With r²SCAN, we obtain for GdMgSn (I4/mmm) a rigidity modulus of 40 GPa and an E of 97 GPa. With r2SCAN+rVV10, we obtain for Cd2TeSe (P-4m2) a rigidity modulus of 14 GPa and an E of 38 GPa. Calculations on CoOs3 (P-6m2) with r²SCAN yield a rigidity modulus of 204 GPa and an E of 513 GPa. With r²SCAN, we obtain for CaO3 (Aea2) a rigidity modulus of 29 GPa and an E of 78 GPa. Calculations on AuBe5-type HfNi5 with r²SCAN yield a rigidity modulus of 101 GPa and an E of 260 GPa. Calculations on GeSeS (I2_12_12_1) with r²SCAN yield a rigidity modulus of 15 GPa and an E of 36 GPa. Calculations on ordered Zr0.25Ti0.75N (Cmmm) with PBEsol yield a rigidity modulus of 183 GPa and an E of 453 GPa. Calculations on Sr2Pb3O8 (C2/m) with r²SCAN yield a rigidity modulus of 35 GPa and an E of 93 GPa. Calculations on Ti3TaGe2C2 (P3m1) with r²SCAN yield a rigidity modulus of 107 GPa and an E of 268 GPa. With r²SCAN, we obtain for InSn3Te4 (P4/mmm) a rigidity modulus of 24 GPa and an E of 60 GPa. Calculations on Ca2FeN2 (C2/m) with r²SCAN yield a rigidity modulus of 45 GPa and an E of 114 GPa. Calculations on Ti2Rh6B (Fm-3m) with r²SCAN yield a rigidity modulus of 122 GPa and an E of 314 GPa. Calculations on Na3Cu2FeO6 (C2/m) with r2SCAN+U yield a rigidity modulus of 80 GPa and an E of 198 GPa. With r²SCAN, we obtain for Ti6Ni7Al16 (Fm-3m) a rigidity modulus of 104 GPa and an E of 251 GPa. Calculations on SrZrNi2As2 (P63/mmc) with r2SCAN+rVV10 yield a rigidity modulus of 53 GPa and an E of 138 GPa. Calculations on TlPaO3 (Pm-3m) with r²SCAN yield a rigidity modulus of 61 GPa and an E of 161 GPa.